First-principles data

We ran HSE06//r²SCAN+rVV10 on 4H-SiC(000-1), with one H on each top C atom, after adsorbing 4.1 HF per nm² (0.98 nm² cell) (remark: a rebuilt layer, which a real surface needn't reach; on the hexagonally stacked one of this polytype's two terraces; r2SCAN+rVV10 missed its lab check on level shifts) and found that its vacuum level shift relative to the unmodified surface, referenced to the electrostatic potential deep in the slab is 1.33 eV. We ran r2SCAN meta-GGA on the N<sub>O</sub>-N<sub>O</sub> associate in disilicon dinitride oxide [No. 36] (minimum-energy configuration at every charge state) (remark: not checked against measurements) and found that its relaxation volume ΔV<sub>rel</sub> of the +1 charge state, Fermi energy at the valence band edge is 9.0 Å³ and its Ω<sub>rel</sub> for q = +1 with E<sub>F</sub> at the conduction-band minimum is 19.6 Å³. We ran r²SCAN+rVV10 on rescaled r²SCAN geometries on interstitial F in Ti2CN [I41/amd] (most stable site, F takes a site of N and pushes that atom out, F next to 6 Ti and 2 C and 1 N, one N atom moved from its own site to a site of C, host C displaced off the lattice sites, F taken from HF with release of H2) (remark: not checked against measurements; the lowest interstitial has a host atom off its site, which may take a high barrier to reach; in the undisturbed crystal it would dissolve less, bind to vacancies much more strongly and perhaps move faster) and found that its solution energy E<sub>sol</sub> excluding zero-point energy is 3.89 eV and its solution energy including r2SCAN zero-point energy is 3.84 eV. We ran HSE06-D3(BJ)//r²SCAN+rVV10 on the reaction Si-H* + Al(OiPr)3 → Si-Al(OiPr)2* + iPrOH (ligand exchange on a hydrogen-ended surface) on Si(100)-(2×1), with one H on each dimer atom (1.18 nm² cell) (remark: crowded by its periodic images; its k-points omit Γ, so the gap may be too wide) and found that its theoretical E<sub>LUMO</sub> − E<sub>HOMO</sub> of the thin slab in the TS configuration (surface states counted) is 2.12 eV. When a Zn atom (bonded to 4 O; 2.93 Å from the defect) at interstitial H (charge +1; as a hydroxyl; nearest metals In at 2.4 Å, Zn at 2.4 Å, Zn at 2.5 Å, Zn at 2.6 Å and Zn at 2.7 Å) in a-In–Ga–Zn–O with cation ratio In:Ga:Zn = 2:1:3 is calculated with r2SCAN meta-GGA (remark: such values missed their lab check; a learned potential made the glass; the sign means little, as η is near 1), the electric quadrupole interaction constant C_Q(⁶⁷Zn) is 22.3 MHz and the η (EFG) is 0.91. We ran r2SCAN meta-GGA on a Zn atom (bonded to 5 O; 3.75 Å from the defect) at an O vacancy with one H 4.1 Å away (charge -1; as H on metal; the missing O was bonded to 1 In and 3 Zn; the metals nearest to the vacant site are In at 1.4 Å, Zn at 1.8 Å, Zn at 2.1 Å, Zn at 2.7 Å and Zn at 3.3 Å) in a-In-Zn-O (cation ratio In:Zn = 1:3) (remark: such values missed their lab check; a learned potential made the glass; it may ionize in a larger cell; metals trap two of the electrons, and in HSE06 such forms are almost never as stable as charge +1) and found that its electric quadrupole interaction constant C_Q(⁶⁷Zn) is -12.2 MHz and its η (EFG) is 0.64. When a gain peak (mostly the O-H stretch of hydrogen-bonded OH bonded to three Al; the highest in wavenumber of 3 such) in the infrared difference spectrum (after less before, reacting groups only, field normal to the surface, 20 cm-1 line width) of the step O-H* + SiMe3(NMe2) → O-SiMe3* + HNMe2 on hydroxylated α-Al2O3(1-102), with 4.1 terminal OH and 4.1 bridging OH per nm² (1.2 nm² cell) is calculated with r²SCAN+rVV10 (remark: such values missed their lab check in r2SCAN+rVV10; the product may have lower forms), the harmonic vibrational wavenumber ν̃ is 2993 cm⁻¹. We ran transition-state theory on rev-vdW-DF2//r²SCAN+rVV10 on the reaction Ga(CH3)3(g) + H* → Ga(CH3)2* + CH4(g) (exchange with a surface group; the two bonds swap partners) at a surface Ge atom next to Si on H-covered Si(001)-2×1 (2.36 nm² cell) (remark: not checked against measurements) and found that its lg(k/s⁻¹) for passage over the barrier from the adsorbed state at 800 °C is 8.4 and its lg(k/s⁻¹) for passage over the barrier from the adsorbed state at 1000 °C is 9.0.